Computed values

When the gas-phase ion-pair formation e⁻ + ScCl3(OMe2) → ScCl3⁻ + Me2O⁺ + e⁻ is calculated with PBE0-D3(BJ)//ωB97X-D3(BJ) (remark: not checked against measurements), the thermochemical threshold energy at 0 K is 9.17 eV.

We ran HSE06-D3//r²SCAN+rVV10 on Hf(OEt)4 adsorbed on Si(100)-(2×1), with one H on each dimer atom (undissociated, 0.42 molecules/nm²) (remark: not checked against measurements; counts from the monomer, though the vapour can be largely dimers) and found that its adsorption energy (negative if bound) is -0.77 eV.

When vacancies created by randomly removing C atoms in cubic TaC (Fm-3m, no. 225) (concentration 6% on the carbon sublattice, 2.9 per 100 sites overall, frozen ions, orientationally averaged) is calculated with r²SCAN + Kubo-Greenwood on PBEsol geometries (remark: not checked against measurements), the residual resistivity is 43.2 μΩ cm and the residual resistivity per defect concentration is 15 μΩ cm per % of sites.

We ran transition-state theory on optB88-vdW//r²SCAN+rVV10 on the reaction Mo(MeCp)(CO)2(NO) → O* + C8H7MoNO2* (Mo(MeCp)(CO)2(NO) = dicarbonyl(methylcyclopentadienyl)(nitrosyl)molybdenum) at a full inhibitor layer of acetylacetone (enol) (bound by Hacac → C5H7O2* + ½ H2; 3.3 per nm²), less one molecule per cell, on clean (110) facet of Mo (1.54 nm² surface unit cell, gas-phase pressure of 10 Pa) (remark: not checked against measurements; a spectator ligand has slipped on or left its metal; from a constrained structure, not a true saddle; with estimated vibrations) and found that its log10 of the net rate per site in s⁻¹, ignoring competing reactions (150 °C) is 4.2, its log10 of the net rate per site in s⁻¹, ignoring competing reactions (250 °C) is 3.9 and its log10 of the net rate per site in s⁻¹, ignoring competing reactions (350 °C) is 2.8.

We ran LAK on r²SCAN geometries on an O atom (bonded to 1 Ga and 3 Zn; 3.39 Å from the defect) at an O vacancy (charge +2; the missing O was bonded to 4 Zn; nearest metals Zn at 2.2 Å, Zn at 2.6 Å, Zn at 3.0 Å, Ga at 3.1 Å and Zn at 3.2 Å) in Ga-Zn-O in the amorphous phase (Ga:Zn at. ratio 1:2) (remark: such values missed their lab check; a learned potential made the glass) and found that its quadrupole coupling C_Q of ¹⁷O is -1.63 MHz.

We ran HSE06 on r²SCAN+rVV10 geometries on monoclinic (P21/c) ZrO2 with Ti on 6.25% of the cation sites (clamped to the polar phase's (001) plane at +1% biaxial strain, in its own lowest orientation, one quasi-random Zr30Ti2O64 cell) (remark: not checked against measurements) and found that its calculated band gap (counting any defect levels) is 4.70 eV.

When the reaction MoOCl4 → MoOCl3* + Cl* at a full inhibitor layer of (dimethylamino)trimethylsilane (bound by SiMe3(NMe2) → SiC5H14N* + ½ H2; 2.0 per nm²), less one molecule per cell, on bare W(110) (1.48 nm² cell) is calculated with rev-vdW-DF2//r²SCAN+rVV10 (remark: not checked against measurements), the reaction energy (from the separated reactants to the adsorbed products) is -6.54 eV.

When an H atom (neighbours In at 1.85 Å (which has 4 O); nearest O at 2.52 and 2.60 Å) at an O vacancy holding one H (charge +1; as H on metal; the missing O was bonded to 3 Ga; nearest metals Ga at 1.6 Å, Ga at 2.1 Å, Ga at 2.7 Å, Ga at 2.8 Å and In at 3.3 Å) in amorphous InGaZnO4 (cooled at 3 K/ps) is calculated with LAK on r²SCAN geometries (remark: such values missed their lab check, which had only other elements; a learned potential made the glass; includes a lasting rearrangement of the glass), the quadrupole coupling C_Q of ²H is 0.038 MHz and the field-gradient asymmetry η is 0.32.

When the gas-phase reaction Zr(NEt2)4 + HF → ZrF(NEt2)3 + HNEt2 is calculated with PBE0-D3(BJ), the magnitude of the transition state's imaginary frequency is 86 cm-1, the F-H distance in the transition state (breaking bond) is 1.037 Å, the Zr-N distance in the transition state (breaking bond) is 2.162 Å, the N-H distance in the transition state (forming bond) is 1.433 Å and the Zr-F distance in the transition state (forming bond) is 3.030 Å.

When an O atom (bonded to 3 Ga and 1 Zn; to 2 Ga and 1 Zn without the defect; 3.69 Å from the defect) at an O vacancy (charge +2; the missing O was bonded to 2 Ga and 2 Zn; nearest metals Ga at 2.5 Å, Zn at 2.6 Å, Zn at 3.0 Å, Ga at 3.1 Å and Zn at 3.1 Å) in amorphous Ga-Zn oxide (Ga:Zn = 1:1) is calculated with HSE06 on r²SCAN geometries (remark: such values missed their lab check; a learned potential made the glass), the quadrupole coupling C_Q of ¹⁷O is -4.52 MHz.

When the reaction N-H* + SiMe3Cl → N-SiMe3* + HCl (SiMe3Cl = chlorotrimethylsilane) on amorphous Si3N4 with 4.3 NH2 and 4.3 NH per nm² (1.16 nm² cell, gas at 10 Pa) is calculated with transition-state theory on optB88-vdW//r²SCAN+rVV10 (remark: r2SCAN+rVV10 missed its lab check on sticking probabilities; its edge-sharing tetrahedra may be unusually reactive; one patch of a glass that a learned potential made; the slab has a lower form), the Arrhenius activation energy of the reaction from the adsorbed state (250 °C) is 0.93 eV, the log10 of the rate constant of the reaction from the adsorbed state in s⁻¹ (250 °C) is 1.5 and the log10 of the reaction probability per collision (250 °C) is -9.3.

When the reaction Si-CH3 + H2S → Si-SH + CH4 of one molecule with one Si-CH3 bond in non-crystalline SiCN hydrogenated to 39 at.% H (cell formula Si₃₆N₂₂C₂₈H₅₄) (for a single Si–C bond of 1.87 Å chosen as representative, the attacked Si having 1 H and 3 C nearest neighbours and the leaving C having 3 H and 1 Si, at 105°, 113° and 114° to the bond) is calculated with PBE0-D3(BJ) on r²SCAN+rVV10 geometries (remark: not checked against measurements; the glass is a bond-switching model), the energy of the molecule beside the bond before it reacts (relative to the free gas and the empty glass) is -0.38 eV.